At the r²SCAN level, SrLa3Rh8 [R3m] shows an average net Bader charge per Sr atom of 1.25 e, an average net Bader charge per La atom of 1.39 e and an average net Bader charge per Rh atom of -0.68 e.

At the r²SCAN level, trigonal Y2Pd4InSn [No. 164] shows an average net Bader charge per Y atom of 1.78 e, an average net Bader charge per Pd atom of -1.00 e, an average net Bader charge per In atom of 0.29 e and an average net Bader charge per Sn atom of 0.13 e.

At the r²SCAN+rVV10 level, monoclinic Ba8P5 [No. 12] shows an average net Bader charge per Ba atom of 1.21 e and an average net Bader charge per P atom of -1.93 e.

According to r²SCAN, tetragonal LaNiPdSi2 [No. 119] has an average net Bader charge per La atom of 1.56 e, an average net Bader charge per Ni atom of -0.35 e, an average net Bader charge per Pd atom of -0.93 e and an average net Bader charge per Si atom of -0.15 e.

At the r²SCAN level, monoclinic U2W2C3 [No. 12] shows an average net Bader charge per U atom of 1.56 e, an average net Bader charge per W atom of 0.92 e and an average net Bader charge per C atom of -1.65 e.

According to r²SCAN, rhombohedral Mn3VS6 [No. 146] has an average net Bader charge per Mn atom of 1.34 e, an average net Bader charge per V atom of 1.53 e and an average net Bader charge per S atom of -0.93 e.

According to r²SCAN, rhombohedral Y2Ru3Si [No. 166] has an average net Bader charge per Y atom of 1.56 e, an average net Bader charge per Ru atom of -0.97 e and an average net Bader charge per Si atom of -0.20 e.

According to r²SCAN+rVV10, monoclinic C12H13ClN2O3 [No. 4] has an average net Bader charge per C atom of 0.19 e, an average net Bader charge per H atom of 0.04 e, an average net Bader charge per O atom of -0.67 e, an average net Bader charge per N atom of -0.30 e and an average net Bader charge per Cl atom of -0.09 e.

According to r²SCAN, EuYbSn [P63/mmc] has an average net Bader charge per Eu atom of 1.01 e, an average net Bader charge per Yb atom of 1.17 e and an average net Bader charge per Sn atom of -2.18 e.

At the r²SCAN level, tetragonal Hf2TaRh [No. 123] shows an average net Bader charge per Hf atom of 1.18 e, an average net Bader charge per Ta atom of -0.75 e and an average net Bader charge per Rh atom of -1.60 e.

At the r²SCAN level, tetragonal V4WMo4 [No. 139] shows an average net Bader charge per V atom of 0.60 e, an average net Bader charge per W atom of -0.83 e and an average net Bader charge per Mo atom of -0.39 e.

According to r²SCAN, trigonal NaInF4 [No. 144] has an average net Bader charge per Na atom of 0.92 e, an average net Bader charge per In atom of 2.22 e and an average net Bader charge per F atom of -0.78 e.

At the r²SCAN+U level, cubic Tl2MnF6 [No. 225] shows an average net Bader charge per Tl atom of 0.92 e, an average net Bader charge per Mn atom of 2.24 e and an average net Bader charge per F atom of -0.68 e.

According to r²SCAN, cubic Ba4MnPa3O12 [No. 229] has an average net Bader charge per Ba atom of 1.59 e, an average net Bader charge per Mn atom of 1.53 e, an average net Bader charge per Pa atom of 2.77 e and an average net Bader charge per O atom of -1.35 e.

At the r²SCAN level, hexagonal V6Sn2C [No. 189] shows an average net Bader charge per V atom of 0.64 e, an average net Bader charge per Sn atom of -0.98 e and an average net Bader charge per C atom of -1.87 e.

At the r²SCAN level, hexagonal Sc2GeTe [No. 194] shows an average net Bader charge per Sc atom of 1.60 e, an average net Bader charge per Ge atom of -1.91 e and an average net Bader charge per Te atom of -1.29 e.